Computed values

According to one-shot HSE06 on r2SCAN+rVV10 orbitals and geometries, an isolated slab with 5 metal-atom layers built from bulk P21/c HfO2 in the (111) orientation (after adsorption of 4 H2O per 49 Å² on each of the two surfaces) (remark: this method missed its lab check; sensitive to the arrangement of H; the k-mesh can miss a band edge) has an ionisation energy (from the bulk band edge, mean of both faces) of 7.04 eV.